At the r²SCAN level, Ba2ZnAl (R3m) shows a formation energy of -0.20 eV per atom.
According to HSE06, the (11-20) surface of Ta4C2SbAs (P-6m2) (6.6 Å film) (remark: doubtful: it includes the strain energy of another functional's geometry) has a surface energy γ of 2.24 J/m².
At the PBEsol level, the (100) surface plane of Pb4CdS5 (Immm) (d_slab = 8.2 Å) shows a VBM depth below vacuum of 4.74 eV.
At the PET-OMat-S (machine-learned potential) level, Mg3Ga2Al (Ibam) shows a formation energy of -0.10 eV per atom.
According to vdW-DF2, substitutional carbon on the nitrogen site (site 1 of 2) in HfNb4MoN6 (R3) (x_C = 16.7%) has a DOS within ~0.4 eV of E_F of 0.295 states/eV per atom.
At the PBEsol level, the (100) surface plane of TiTa (P4/nmm) (d_slab = 14.7 Å) shows a surface energy γ of 2.20 J/m².
At the EAM (force field) level, MoCoNi2 (I4/mmm) shows an elastic modulus C11 of 126.6 GPa, an elastic modulus C12 of 197.4 GPa, an elastic modulus C13 of 132.0 GPa, an elastic modulus C33 of 166.9 GPa and an elastic modulus C44 of 87.71 GPa.
At the PBEsol level, Sr6LiMgPd6 (C2/m) shows a V/N of 24.9 A^3/atom.
At the HSE06 level, the (010) surface of Sr8RhAu2 (C2/m) (9.6 Å film) (remark: doubtful: it includes the strain energy of another functional's geometry) shows a surface energy γ of 0.36 J/m².
At the r²SCAN+D3(BJ) level, substitutional strontium on the tantalum site in wolframite-type gallium tantalate (P2/c) (1/4 substitution) shows a total magnetization of the cell of 3 Bohr magnetons and a largest local magnetic moment (spin contribution) of 0.580 Bohr magnetons.
At the GFN1-xTB (tight binding) level, Se substituting for O (site 2 of 4) in TiO2(B) (C2/m) (1 in 24) shows a calculated HOMO-LUMO gap of 0.339 eV.
According to PBEsol, Sc3RhPd2Ga3 (P-62m) has a formation energy of -0.90 eV per atom.
According to HSE06, the neutral sulfur vacancy in V4C2PS (P-6m2) (32-atom host supercell) has a DOS within ~0.4 eV of E_F of 0.398 states/eV per atom.
At the r²SCAN level, BaPt2GeBi (P21/m) shows a V/N of 23.5 A^3/atom.
At the MACE-MPA-0 (machine-learned potential) level, CsRbV2N4 (F-43m) shows a V/N of 18.2 A^3/atom.
According to r²SCAN+SOC, a neutral aluminum-on-zinc antisite (site 1 of 3) in Sr2Zn4AlGe3 (P-4m2) (30-atom supercell, elemental reference states) (remark: doubtful: it includes the strain energy of another functional's geometry) has a formation enthalpy of 0.03 eV.
According to PBEsol, a neutral cobalt-on-gold antisite in V2Co2Au (P4/mbm) (30-atom host supercell) has a DOS within ~0.4 eV of E_F of 0.988 states/eV per atom, a spin polarization ratio near the Fermi energy of 0.18 %, a total magnetization of the cell of 0.294 Bohr magnetons and a largest local magnetic moment (spin contribution) of 0.372 Bohr magnetons.
According to vdW-DF-cx, alpha-cristobalite germanium dioxide (P41212) (remark: doubtful: it includes the strain energy of another functional's geometry) has a formation energy of -1.56 eV per atom. Experimentally, GeO2 (phase not stated) has a formation enthalpy of -551 kJ/mol (298 K).
At the r²SCAN+SOC level, the neutral platinum vacancy (next to 3 Ge, 4 Pt and 2 Si) in Pt6Ge3Si (C2/m) (30-atom host supercell) shows a DOS within ~0.4 eV of E_F of 0.340 states/eV per atom.
At the r²SCAN+D4 level, a neutral hydrogen interstitial in Ba2Mg2Sb3 (P-1) (28-atom host supercell) shows a total magnetization of the cell of 1 Bohr magnetons and a largest local magnetic moment (spin contribution) of 0.181 Bohr magnetons.
At the HSE06 level, TiMo3Ga2C2 (P3m1) (remark: doubtful: it includes the strain energy of another functional's geometry) shows a formation energy of -0.38 eV per atom.
At the HSE06+D3(BJ) level, AgBrCl (P21/m) shows a calculated bandgap energy of 0.00 eV.
According to LDA, Na2MoCl2F4 (C2/m) (remark: doubtful: it includes the strain energy of another functional's geometry) has a formation energy of -2.55 eV per atom.
According to rVV10, the neutral selenium vacancy (site 1 of 5) in NbW3Se5Te3 (P3m1) (36-atom host supercell) has a DOS within ~0.4 eV of E_F of 0.301 states/eV per atom.
According to mBJ, Bi2O2Se (I4/mmm) has a calculated largest eigenvalue gap in the neighborhood of the Fermi level of 1.169 eV and a calculated HOMO-LUMO gap of 1.169 eV.
At the r²SCAN level, the (0001) surface plane of VCo3 (R-3m) (d_slab = 13.9 Å) (remark: doubtful) shows a magnetic moment per atom of 0.53 μ_B/atom.
According to r²SCAN, the (001) surface of aragonite CaCO3 (Pnma) (15.9 Å film) has a VBM depth below vacuum of 5.29 eV.
According to HSE06, Ba3CrN3 (P63/m) has a DOS within ~0.4 eV of E_F of 0.111 states/eV per atom.
According to HISS, the (001) surface of ZrSnO4 (C2/c) (5.7 Å film) has a calculated lowest direct band-gap energy E_dir of 4.537 eV.
At the LDA level, substitutional nickel on the silicon site in strontium metasilicate (SrSiO3) (Pm-3m) (1/8 substitution) (remark: doubtful: the run may have ended in a false, metastable or unconverged electronic or spin state) shows a total magnetization of the cell of 0.088 Bohr magnetons and a largest local magnetic moment (spin contribution) of 0.010 Bohr magnetons.
At the PET-MAD-S 1.6 (machine-learned potential) level, Ga5N2P2Sb (R3m) shows a formation energy of -0.16 eV per atom.
At the r²SCAN+SOC level, the (110) surface of MgRhSb (F-43m) (10.9 Å film) shows a WF of 4.21 eV.